Computed values

Task: estimate the DFT (r2SCAN) result for a Ga atom (bonded to 4 O; 2.96 Å from the defect) at an O vacancy holding one H (charge -1; as H on metal; the missing O was bonded to 2 Ga and 1 Zn; nearest metals Ga at 1.4 Å, Zn at 1.8 Å, Ga at 2.2 Å, Ga at 3.1 Å and Ga at 3.2 Å) in a-Ga-Zn-O (cation ratio Ga:Zn = 2:1) (remark: not checked against measurements; a learned potential made the glass; metals trap two of the electrons; without the cell's charged background, about 0.2 eV higher per unit of positive charge; with the core hole its sign may differ).
Answer: initial-state ΔBE(Ga 1s) vs. the Ga mean in the defect-free film 0.09 eV and initial-state ΔBE(Ga 1s) vs. the same atom without the defect 0.30 eV

Task: estimate the r2SCAN+rVV10 result for 4H-SiC(000-1):H (1 ML H on the top C layer) after substitution of 3.1 H nm⁻² by Br (0.98 nm^2 surface supercell) (remark: on the hexagonally stacked one of this polytype's two terraces).
Answer: back-bond scission count per cell 0

Q: What does r2SCAN on HSE06 geometries give for a defect pair of an Al-on-Y substitution and the O vacancy in cubic Y2O3 [Ia-3] (charge +1, spin 1/2, on the Y site with 6 O at a mean 2.28 Å, about C1 symmetry, nucleus: O with 1 Al at 1.87 Å and 3 Y at 2.37 to 2.53 Å, 2.37 Å from the atom with the most spin) (remark: in a test radical the isotropic part was over 25% off the all-electron value)?
A: The isotropic ¹⁷O HFCC is -15.7 MHz and the axial component of the ¹⁷O hyperfine tensor, (A∥ − A_iso)/2 is -2.49 MHz.

Q: What does HSE06 on r2SCAN geometries give for a Ga atom (bonded to 4 O; 3.72 Å from the defect) at an O vacancy holding one H (charge +1; as H on metal; the missing O was bonded to 3 In and 1 Ga; nearest metals Ga at 1.8 Å, In at 2.2 Å, In at 2.3 Å, In at 2.8 Å and Ga at 3.4 Å) in amorphous In-Ga oxide (In:Ga = 3:1) (remark: such values missed their lab check; a learned potential made the glass; the sign means little, as η is near 1)?
A: The ⁷¹Ga NMR quadrupolar coupling parameter C_Q is 20.2 MHz.

Task: estimate the TASK result for interstitial H near the interface of SiO2 on Si(111) (0.1 Å into the amorphous SiO2 from interface 1, bonded to 2 Si at charge +1, bonded to 1 Si at charge -1) (remark: one site in one model; the same calculation in HSE06 missed its lab check).
Answer: ε(+1/-1) − E_VBM, Si 0.46 eV

Task: estimate the r2SCAN+rVV10 result for an individual lead atom adsorbed on Si(111) whose outermost atoms are each terminated by one chlorine atom.
Answer: nearest Cl neighbor distance at the minimum-energy binding site 2.84 Å, height above the topmost atom of the clean surface at the most stable adsorption site 0.74 Å and abs(ms) of the adatom from Hirshfeld partitioning, lowest-energy adsorption site 0.00 μB

Task: estimate the r2SCAN+rVV10 result for NF3 over fluorinated c-In2O3(111) (bixbyite, 3.4 F_br per nm²) (molecularly adsorbed at 0.56 per nm²) (remark: at best metastable, as a reacted form is lower in r2SCAN+rVV10).
Answer: net Bader charge of the adsorbate 0.00 e and vacuum level shift ΔE_vac due to adsorption -0.15 eV

Task: estimate the DFT (PBEsol) result for the band of the bend of OH bonded to Si (mixed with the Si-O stretch of OH bonded to Si; motion of the slab's own bonds; 2 modes per cell) at the reacting site before the step O-H* + MoCl5 → O-MoCl4* + HCl on alpha-cristobalite SiO2 (101) surface carrying 4.9 × 10¹⁴ single silanols/cm² (supercell cross-section 1.6 nm²) (remark: not checked against measurements; rough, from few k-points).
Answer: infrared intensity per cell, sum of the two in-plane polarizations 210 km/mol

Task: estimate the r2SCAN molecular dynamics result for the recoil ejection of HfCl2 from the surface of amorphous HfO2 with 6.7 OH per nm², then with OH replaced by Cl at 3.3 per nm² (collective kick of the HfCl2 unit (shared ligands in) along the surface normal, outward, 5 Hf–O and 2 Cl–Hf bonds to the surface, Hf at −3.39 Å relative to the highest atom, 1.19 nm² cell, 0 K) (remark: not checked against measurements; may be off, as the trajectory didn't conserve energy well; a learned potential made the glass).
Answer: outward translational energy of desorbed HfCl2(OH)2 (estimated, 19.18 eV recoil) 0.25 eV

Task: estimate the r2SCAN+rVV10 result for a C atom (bonded to H, 2 C and Ru; one of 4 alike) of intact adsorbed Ru(EtCp)2 on bare Cu(100) surface (adsorbate coverage of 0.99 per nm²) (remark: partly dissociated, with a bond stretched by over 18%).
Answer: C-H bond distance 1.08 Å, shortest C-C bond distance 1.42 Å, longest C–C bond length 1.44 Å, C-Ru bond distance 2.18 Å and vertical position with respect to the top non-H surface atom prior to adsorption 4.0 Å

Q: What does HSE06 at r2SCAN's lattice give for a defect pair of a Cl-on-O substitution and a Si-on-Zr substitution in m-ZrO2 (charge +1, at a 3-fold site of O, C1 symmetry, atom: the defect's Si, with 5 O and 1 Cl as neighbours)?
A: The Einstein wavenumber ν̃_E in the stiffest direction with the remaining atoms held fixed is 529 1/cm.

Q: What does r2SCAN+rVV10 give for the etch step *GaF + HF(g) → *GaF-F + H (on 1 N) (HF splitting its H-F bond) on GaN(10-10), with one F on each top Ga and one H on each top N (0.99 nm² cell) (remark: not checked against measurements)?
A: The ΔE_ads prior to reaction (< 0 when bound) is -0.63 eV and the energy of reaction (infinitely separated reactants to product) is 0.17 eV.